Calculated properties

Crystal & Space group & System & Functional & Remark & Result \\
\hline
(001)-oriented W$_2$Mo surface & Fmmm & d$_{slab}$ = 6.7 Å & PBE & - & γ$_{surf}$ 3.29 J/m2 \\
ordered Mg$_{0.25}$Cd$_{0.75}$S$_{0.25}$Se$_{0.25}$Te$_{0.5}$ & Pmm2 & - & PBEsol & - & average distance d$_{avg}$ from Mg to the 4 nearest atoms 2.632 Å \\
(11$\bar{2}$0)-oriented SrSnSe$_2$ surface & R$\bar{3}$m & d$_{slab}$ = 4.4 Å & HSE06@PBE & - & E$_{vac}$ − E$_{VBM}$ 4.89 eV \\
GeSb$_2$SeTe$_3$ & R3m & - & LDA & - & elastic stiffness constant C$_{33}$ 51.55 GPa; elastic stiffness constant C$_{44}$ 34.92 GPa; Poisson's ratio (Voigt–Reuss–Hill average) 0.236 \\
NbCoSn & F-43m & (110) surface, 8.3 Å film & PBEsol & - & E$_{vac}$ − E$_{VBM}$ 4.38 eV \\
(101)-oriented CuO surface & P4$_2$/mmc & d$_{slab}$ = 10.3 Å & LDA & doubtful: it includes the strain energy of another functional's geometry & γ$_{surf}$ 0.94 J/m2 \\
GeHfO$_4$ & P6$_3$mc & bismuth atom occupying a germanium lattice site (Bi$_{Ge}$), 1-in-6 replacement & PBE & doubtful & substitutional energy 3.54 eV \\
(100)-oriented NiCu surface & C2/m & d$_{slab}$ = 12.1 Å & revPBE & - & magnetic moment per atom 0.12 μB per atom \\
ordered Sc$_{0.5}$Al$_{0.25}$In$_{0.25}$N & Pmmm & - & B3LYP & - & calculated electronic band gap 2.42 eV \\
GeSi$_5$ & P3m1 & indium atom occupying a silicon lattice site (In$_{Si}$) (site 4 of 10), 10% In doping & HSE06 & doubtful & net spin magnetisation per cell 0.000 μ_B; largest on-site spin moment 0.000 μ_B \\
(100)-oriented ZrSiTe surface & P4/nmm & d$_{slab}$ = 5.5 Å & PBEsol & - & work function φ 4.51 eV \\
MgZn3O4 & Pm & neutral Zn-on-Mg antisite, 32-atom cell, from the pure elements & PBEsol & - & formation energy E$_f$ 2.47 eV \\